Computed values

Formula; Symmetry; System; Theory; Remark; Result
B20 CoSi; P213; -; PBE; -; softest optical mode frequency at q = 0 (negative if unstable) 176.2 cm⁻¹
Pb3SnTe4; P4/mmm; -; PBEsol; doubtful: it includes the strain energy of another functional's geometry; heat of formation -0.34 eV atom⁻¹
Fe2WMoO8; P2; -0.8% biaxial strain in the (010) plane; PBE; -; "maximum distance from O to its first-shell neighbors 2.160 Å; strain component in the direction normal to (010) 0.822 %"
AgTa₃O₈; Pmmn; -; PW91; -; calculated band gap 1.50 eV
ordered WSe₀.₂₅Te₁.₇₅; Pm; -; r2SCAN+D3(BJ); -; heat of formation -0.15 eV atom⁻¹
ordered CdSe₀.₅Te₀.₅; R3m; on the lattice of Hg2SeTe; r2SCAN; without LO-TO splitting; top zone-centre optical mode 169 cm⁻¹
In₂GaAsSb₂; P3m1; +2% uniaxial strain along [1-100]; PET-OMat-S (machine-learned potential); -; softest optical mode frequency at q = 0 (negative if unstable) 31.79 cm⁻¹
ScBSb₂; Pmma; on the lattice of AlBSb2; rev-vdW-DF2; -; N(E) within ~0.2 eV of E_F 0.501 states/eV per atom